DFT results

MgCN2, (11-20) surface slab, about 8 Å thick by DFT (PBEsol) -> ionisation energy 5.30 eV
monoclinic RuPS (P21/c), (100) facet, 10.7 Å film by DFT (PBEsol) -> electron affinity 4.79 eV
trigonal Y3PTe2 (P-3m1), (10-10) facet, 3.6 Å film by r2SCAN meta-GGA -> average nearest-neighbour interatomic distance 2.875 angstrom, slab thickness d between the centres of the outermost atoms 3.713 angstrom, shortest interatomic distance d_min 2.780 angstrom
tetragonal Cu2V (I4/mmm) by MS-PBEl -> calculated electronic band gap 0.00 eV
monoclinic MoNbS3Se (Cm), 2D sheet, 2 layers by rVV10 -> workfunction 5.88 eV
Rb2NaRhF6 (Fm-3m), (110) surface, 12.0 Å film by HISS -> ionisation energy 7.57 eV
orthorhombic MoTiHf2N2 (Amm2), (010) facet, 11.2 Å film by PET-OMAD-S (machine-learned potential) -> surface energy γ 2.32 J/m2
triclinic Co2CuAs2O8 (P-1), Sb_{As}, 1 in 8 by TM (remark: doubtful: it includes the strain energy of another functional's geometry) -> energy of substitution 0.66 eV
triclinic MnYGeO5 (P-1), V_{Y}×, 32-atom cell by r²SCAN+rVV10 -> net spin magnetization integrated over the cell 1 μ_B, largest local magnetic moment (spin contribution) 3.024 μ_B
monoclinic Cd3LiRbO4 (Cm), (010) facet, 5.5 Å film by DFT (PBEsol) -> electron affinity 3.74 eV
trigonal Al3Pt2 (P-3m1), In_{Pt}, 5.56% In by r²SCAN+SOC -> electronic density of states near the Fermi level (within about 0.4 eV) 0.149 states/eV per atom
paratellurite (TeO2), (100) facet, 7.3 Å film by DFT-LDA -> ionisation energy 6.07 eV
orthorhombic PbTlBr3 (Cmcm) by HSE06 hybrid DFT -> formation energy per atom -1.04 eV/atom
monoclinic Sc3YSi6Ge6 (Cm) by r²SCAN+SOC (remark: doubtful: it includes the strain energy of another functional's geometry) -> excess enthalpy over a mechanical mixture of C2/m Y2Si3Ge3 and C2/m Sc2Si3Ge3 9.595 meV atom⁻¹
Cd7HgS6Se2 (P3m1), Te substituting for Se (next to 1 Cd and 3 Hg), 1 in 6 by HSE06 hybrid DFT -> calculated largest energy gap near the Fermi level 0.925 eV, calculated HOMO-LUMO energy gap ΔEHL 0.925 eV
orthorhombic Ni2WSi3 (Pmc21) by HSE12s -> electronic density of states near the Fermi level (within about 0.4 eV) 0.167 states/eV per atom
SiTe, Al_{Si} in a sheet, 1 in 18 by DFT (PBEsol) (remark: doubtful) -> workfunction 4.49 eV
1T-CaI2, 2D sheet, 1 layer by r²SCAN+D3(BJ)-ATM -> directionally averaged hole effective mass (harmonic mean) 0.594 m0
monoclinic Ga4Zn2Y3 (C2/m) by HSE06 hybrid DFT -> electronic density of states near the Fermi level (within about 0.4 eV) 0.361 states/eV per atom
hexagonal RhHfAs (P-62m), (10-10) facet, 11.4 Å film by r2SCAN meta-GGA -> electronic density of states near the Fermi level (within about 0.2 eV) 0.630 states/eV per atom
tetragonal NiCo2Ta (P4/mmm), Ni_{Ta}×, 32-atom cell, from the pure elements by r2SCAN meta-GGA -> formation energy E_f 1.71 eV
hexagonal Al3PtCo2Zr3 (P-62m), (10-10) facet, 12.0 Å film by r2SCAN meta-GGA -> electronic density of states near the Fermi level (within about 0.2 eV) 0.710 states/eV per atom
La2AuGe (Fm-3m), (110) surface, 10.5 Å film by r2SCAN meta-GGA -> workfunction 2.90 eV
tetragonal Cu3Au2 (I4/mmm), (110) facet, 8.6 Å film by DFT (PBEsol) -> surface energy γ 1.30 J/m2; vs expt.: Cu0.6Au0.4 (alloy): mean surface energy = 0.93 J/m² (1123 K)